| Formula | System | Functional | Remark | Fermi-level density of states of cation layer 1 [per eV per cation] | Fermi-level density of states of cation layer 2 [per eV per cation] | Fermi-level density of states of cation layer 3 [per eV per cation] | Fermi-level density of states of cation layer 4 [per eV per cation] | Fermi-level density of states of cation layer 5 [per eV per cation] | Fermi-level density of states of cation layer 6 [per eV per cation] |
|---|---|---|---|---|---|---|---|---|---|
| short-circuited Rh(001)/PbTiO₃(001)/Rh(001) capacitor with a tetragonal P4mm film | 17 cation planes thick, ending in PbO, fcc Rh strained to fit the film, abrupt single-domain model, planes counted from the interface that the polarization points away from | r2SCAN+rVV10 | not checked against measurements | 0.19 | 0.039 | 0.0063 | 0.0011 | 0.00022 | 4.1e-05 |
| wurtzite AlN(0001) capacitor with Hf(0001) electrodes under short-circuit boundary conditions | 8 cation planes thick, hcp Hf strained to fit the film, single domain, planes counted from the interface that the polarization points away from | r2SCAN+rVV10 | not checked against measurements; an interface reacted | 0.062 | 0.0042 | 0.00027 | 3.1e-05 | 8.1e-05 | 0.00064 |
| ferroelectric Pca2_1 Hf₀.₅Zr₀.₅O₂(001) film sandwiched between Zr-terminated ZrB₂(0001) electrodes under short-circuit conditions | 8 cation planes thick, ordered alloy, AlB2-type ZrB2 strained to fit the film, abrupt single-domain model, polarization counted from cubic fluorite, planes counted from the interface that the polarization points away from | r2SCAN+rVV10 | not checked against measurements; the film became distorted at an interface | 0.093 | 0.0078 | 0.00073 | 0.00044 | 0.0022 | 0.033 |
| short-circuited Ir(001)/BaTiO₃(001)/Ir(001) capacitor with a tetragonal P4mm film | 16 cation planes thick, ending in TiO2 below and BaO above, fcc Ir strained to fit the film, abrupt single-domain model, polarized toward the top interface, planes counted from the interface that the polarization points away from | r2SCAN+rVV10 | not checked against measurements | 0.11 | 0.0041 | 0.0039 | 9.3e-05 | 0.00015 | 2e-06 |